{"compound": "KZnP", "space_group": "P63/mmc", "system": "(11-20) facet, 8.1 Å film", "method": "DFT-LDA", "electron affinity (EA) [eV]": 2.67}